cyclo-C(CHCH)CHCHCHCHCH_ads at the Ru(0001) surface | rev-vdW-DF2 | net QTAIM charge on the adsorbate -0.76 e | adsorbate-induced work function change, one adsorbate per 1.02 nm² -1.10 eV | highest harmonic wavenumber of the adsorbate 3070 1/cm
MoO₂(C₂H₄)F/Mo(110) | rev-vdW-DF2 | net QTAIM charge on the adsorbate -2.37 e | adsorbate-induced work function change, one adsorbate per 1.12 nm² -0.09 eV | highest harmonic wavenumber of the adsorbate 3020 1/cm
RuCpEt(CO)2 adsorbed on bare TiN(100), not dissociated, surface concentration 0.86E14 cm-2 | r²SCAN+rVV10 | net atoms-in-molecules (Bader) charge on the adsorbate -1.21 e | adsorption-induced work function change 0.18 eV
nitrogen adatom on the (111) surface of copper | rev-vdW-DF2 | net QTAIM charge on the adsorbate -0.90 e | adsorbate-induced work function change, one adsorbate per 0.9 nm² 0.23 eV | highest harmonic wavenumber of the adsorbate 472 1/cm
CH3C(O)CHC(CH)O adsorbed on Si-terminated CoSi2(111) | rev-vdW-DF2 | net QTAIM charge on the adsorbate -2.15 e | adsorbate-induced work function change, one adsorbate per 1.12 nm² -0.60 eV | highest harmonic wavenumber of the adsorbate 3095 1/cm
SiMe3(NMe2) adsorbed on bare α-MoO3(010), not dissociated, surface concentration 0.77E14 cm-2 | r²SCAN+rVV10 (remark: the gap nearly closes, so it's sensitive to the cell and method; at best metastable, as a reacted form is lower in r2SCAN+rVV10) | net atoms-in-molecules (Bader) charge on the adsorbate 0.51 e | ΔE_vac on adsorption -1.47 eV | absolute Hirshfeld spin moment of the adsorbate 0.48 μ_B
O-precovered Rh(111) (6.0 O per nm²) with adsorbed CCHCHCCHC, 1.01 nm² surface supercell | rev-vdW-DF2 | net QTAIM charge on the adsorbate -0.46 e | work function change upon adsorption, ΔΦ -1.05 eV | highest harmonic wavenumber of the adsorbate 3097 1/cm
C2H4 adsorbed on hydroxylated monoclinic HfO2(-111), with 2.3 terminal OH and 2.3 bridging OH per nm², coverage 0.76 per nm², intact | r²SCAN+rVV10 | net atoms-in-molecules (Bader) charge on the adsorbate 0.03 e | ΔE_vac on adsorption -0.12 eV